With r2SCAN, we obtain for FeNi2Ir in No. 59 a shortest Ni–Ni distance of 2.53 Å, a d_NN(Fe–Ni) of 2.54 Å and a d_NN(Ni–Ir) of 2.55 Å.

Calculations on YAuSb in No. 194 with r2SCAN yield a G of 34.9 GPa, an elastic modulus (E) of 91.3 GPa, a Poisson ratio of 0.31, a mass density of 9.17 g/cm³, an incompressibility K of 75.6 GPa and a universal elastic anisotropy index of 0.59.

With r2SCAN, we obtain for CaUPd6 in No. 123 a magnetization M of 0.0 Bohr magnetons per atom.

Calculations on TbZnSn in No. 194 with r2SCAN yield a mean Bader atomic volume of terbium of 18.8 Å3, a mean Bader atomic volume of zinc of 18.5 Å3 and a mean Bader atomic volume of tin of 32.0 Å3.